1. amorphous AlOF, reaction Al(HCOO)* + F* + HCOOH(g) → Al(HCOO)2* + HF(g) at a top Al atom (originally bonded to 4 F and 2 O), in a rebuilt form of the surface, 1.39 nm² cell: r2SCAN+rVV10 (remark: not checked against measurements; a state may be metastable; one site of one small amorphous model) reaction energy of the ligand's uptake 0.02 eV
2. ZrF4 (β polymorph), (-111) surface, reaction Zr* + F* + H(Me2amd)(g) → Zr(Me2amd)* + HF(g) (Me2amd = N,N'-dimethylacetamidinate) at a top Zr atom (originally bonded to 6 F), 1.80 nm² cell: HSE06-D3(BJ)//r2SCAN+rVV10 (remark: not checked against measurements) reaction energy of the ligand's uptake -0.25 eV